Q: What does r2SCAN+rVV10 shifted to the HSE06 gap give for C6H14ClEuN10O7 (P-1)?
A: The refractive index n (λ → ∞) is 1.69, the electronic dielectric constant is 2.86, the index of refraction at 589 nm is 1.99, the long-wavelength birefringence is 0.155, the birefringence at 589 nm is 0.439 and the photon energy at which the direct absorption coefficient reaches 1 μm⁻¹ is 2.19 eV.

Task: estimate the r2SCAN shifted to the HSE06 gap result for hexagonal praseodymium hydroxide.
Answer: refractive index n (λ → ∞) 1.74, electronic dielectric constant 3.02, index of refraction at 589 nm 1.76, long-wavelength birefringence 0.022, birefringence at 589 nm 0.026 and reciprocal dispersive power 55

Q: What does r2SCAN shifted to the HSE06 gap give for ordered Ge₀.₄₃₇₅Si₀.₅₆₂₅ (P1)?
A: The refractive index n (λ → ∞) is 3.50, the electronic dielectric constant is 12.2, the index of refraction at 589 nm is 4.10, the long-wavelength birefringence is 0.007, the birefringence at 589 nm is 0.033 and the photon energy at which the direct absorption coefficient reaches 1 μm⁻¹ is 2.35 eV.

Task: estimate the r2SCAN shifted to the HSE06 gap result for CsRb3K2F6 (C2/m).
Answer: refractive index n (λ → ∞) 1.44, electronic dielectric constant 2.08, index of refraction at 589 nm 1.45, long-wavelength birefringence 0.001, birefringence at 589 nm 0.001 and reciprocal dispersive power 89

Task: estimate the r2SCAN shifted to the HSE06 gap result for Ca3 Co2 H12 (P-3m1).
Answer: refractive index n (λ → ∞) 1.97, electronic dielectric constant 3.87, index of refraction at 589 nm 2.01, long-wavelength birefringence 0.021, birefringence at 589 nm 0.025 and reciprocal dispersive power 30

Task: estimate the r2SCAN shifted to the HSE06 gap result for Gd1 O6 Os1 Sr2 (P2₁/c).
Answer: refractive index n (λ → ∞) 2.16, electronic dielectric constant 4.65, index of refraction at 589 nm 2.28, long-wavelength birefringence 0.035, birefringence at 589 nm 0.078 and photon energy at which the direct absorption coefficient reaches 1 μm⁻¹ 2.80 eV

Task: estimate the r2SCAN+U+rVV10 shifted to the HSE06 gap result for As1 Br6 Ni1 Rb1 (P312).
Answer: refractive index n (λ → ∞) 2.06, electronic dielectric constant 4.24, index of refraction at 589 nm 2.16, long-wavelength birefringence 0.071, birefringence at 589 nm 0.093 and reciprocal dispersive power 13

Task: estimate the r2SCAN+rVV10 shifted to the HSE06 gap result for C2H20CuLi2N6O22P6 (P-1).
Answer: refractive index n (λ → ∞) 1.51, electronic dielectric constant 2.29, index of refraction at 589 nm 1.52, long-wavelength birefringence 0.071, birefringence at 589 nm 0.074 and reciprocal dispersive power 86

Q: What does r2SCAN+U shifted to the HSE06 gap give for Al1 Li2 Mn3 O8 (C2/m)?
A: The refractive index n (λ → ∞) is 2.15, the electronic dielectric constant is 4.63, the index of refraction at 589 nm is 2.25, the long-wavelength birefringence is 0.150, the birefringence at 589 nm is 0.176 and the photon energy at which the direct absorption coefficient reaches 1 μm⁻¹ is 2.69 eV.

Q: What does r2SCAN+rVV10 shifted to the HSE06 gap give for C₁₁H₁₄OS (P-1)?
A: The refractive index n (λ → ∞) is 1.76, the electronic dielectric constant is 3.08, the index of refraction at 589 nm is 1.80, the long-wavelength birefringence is 0.314, the birefringence at 589 nm is 0.361 and the reciprocal dispersive power is 24.

Q: What does r2SCAN+U shifted to the HSE06 gap give for F4 Fe1 Li1 (C2/c)?
A: The refractive index n (λ → ∞) is 1.45, the electronic dielectric constant is 2.11, the index of refraction at 589 nm is 1.47, the long-wavelength birefringence is 0.012, the birefringence at 589 nm is 0.014 and the reciprocal dispersive power is 38.

Task: estimate the r2SCAN shifted to the HSE06 gap result for As6 Hf4 O24 Sr1 (R-3).
Answer: refractive index n (λ → ∞) 1.70, electronic dielectric constant 2.88, index of refraction at 589 nm 1.72, long-wavelength birefringence 0.011, birefringence at 589 nm 0.011 and reciprocal dispersive power 51

Task: estimate the r2SCAN shifted to the HSE06 gap result for MgCr2SnSe6 (R3).
Answer: refractive index n (λ → ∞) 3.40, electronic dielectric constant 11.5, index of refraction at 589 nm 3.63, long-wavelength birefringence 0.063, birefringence at 589 nm 0.163 and photon energy at which the direct absorption coefficient reaches 1 μm⁻¹ 1.31 eV

Task: estimate the r2SCAN shifted to the HSE06 gap result for Ba1 Mg1 O7 Si2 Sr1 (P2₁).
Answer: refractive index n (λ → ∞) 1.65, electronic dielectric constant 2.71, index of refraction at 589 nm 1.66, long-wavelength birefringence 0.015, birefringence at 589 nm 0.015 and reciprocal dispersive power 65

Task: estimate the r2SCAN+rVV10 shifted to the HSE06 gap result for Ag1 Br6 Cs1 Tc1 (P312).
Answer: refractive index n (λ → ∞) 1.98, electronic dielectric constant 3.91, index of refraction at 589 nm 2.26, long-wavelength birefringence 0.091, birefringence at 589 nm 0.348 and photon energy at which the direct absorption coefficient reaches 1 μm⁻¹ 2.22 eV

Task: estimate the r2SCAN shifted to the HSE06 gap result for Al2 S5 Zn2 (P2₁).
Answer: refractive index n (λ → ∞) 2.21, electronic dielectric constant 4.86, index of refraction at 589 nm 2.28, long-wavelength birefringence 0.017, birefringence at 589 nm 0.019 and reciprocal dispersive power 23